{"formula": "SrZnB2O5", "sg": "C2/c", "xc": "r2SCANh", "computed least direct gap [eV]": 5.75, "density [g/cm³]": 4.36, "energy above competing phases [meV/atom]": 44}
{"formula": "CaZrTeO6", "sg": "P312", "xc": "r2SCAN meta-GGA", "computed least direct gap [eV]": 3.63}
{"formula": "orthorhombic tantalum(V) nitride", "xc": "HSE06 hybrid DFT", "computed least direct gap [eV]": 2.49, "computed band gap with spin-orbit coupling [eV]": 2.28, "density [g/cm³]": 10.00, "energy above competing phases [meV/atom]": -94, "expt.": "density = 9.85 g/cm³"}
{"formula": "RbBiS₂", "sg": "R3̄m, No. 166", "xc": "HSE06 hybrid DFT", "computed least direct gap [eV]": 2.46}
{"formula": "NdZnSbO", "sg": "P4/nmm, No. 129", "xc": "HSE06 hybrid DFT", "remark": "4f levels left out", "computed least direct gap [eV]": 0.83}
{"formula": "BaSbSe₂F", "sg": "P1̄, No. 2", "xc": "HSE06 hybrid DFT", "computed least direct gap [eV]": 2.11}
{"formula": "Ga₄GeSb₂Se", "sg": "I4̄2m, No. 121", "xc": "r2SCANh", "computed least direct gap [eV]": 0.79, "density [g/cm³]": 5.35, "energy above competing phases [meV/atom]": 28}
{"formula": "CaPbO3", "sg": "Pnma", "xc": "HSE06 hybrid DFT", "computed least direct gap [eV]": 1.71, "computed band gap with spin-orbit coupling [eV]": 1.70}
{"formula": "thortveitite-type Ca2As2O7", "sg": "C2/m", "xc": "PBE0", "computed least direct gap [eV]": 6.52, "computed band gap with spin-orbit coupling [eV]": 6.52, "density [g/cm³]": 3.57, "energy above competing phases [meV/atom]": -17}
{"formula": "Cs₂Zn₃F₈", "sg": "Cmmm, No. 65", "xc": "HSE06 hybrid DFT", "computed least direct gap [eV]": 6.81}
{"formula": "YHfF7", "sg": "P21", "xc": "r2SCAN0", "computed least direct gap [eV]": 10.49, "density [g/cm³]": 4.86, "energy above competing phases [meV/atom]": 16}
{"formula": "Ca₂TiSnSi₂O₁₀", "sg": "P1̄, No. 2", "xc": "HSE06 hybrid DFT", "computed least direct gap [eV]": 5.12, "density [g/cm³]": 4.04, "energy above competing phases [meV/atom]": 3}
{"formula": "samarium metaborate", "sg": "C2/c, No. 15", "xc": "HSE06 hybrid DFT", "remark": "4f levels left out", "computed least direct gap [eV]": 7.55, "computed band gap with spin-orbit coupling [eV]": 7.43}
{"formula": "zinc cyanamide", "sg": "R3̄m, No. 166", "xc": "HSE06 hybrid DFT", "computed least direct gap [eV]": 4.81}
{"formula": "SrLa₂WO₇", "sg": "P2₁/c, No. 14", "xc": "HSE06 hybrid DFT", "computed least direct gap [eV]": 4.69, "density [g/cm³]": 7.00, "energy above competing phases [meV/atom]": -10}
{"formula": "YAlCO", "sg": "P6₃mc, No. 186", "xc": "HSE06 hybrid DFT", "computed least direct gap [eV]": 3.10, "computed band gap with spin-orbit coupling [eV]": 2.19}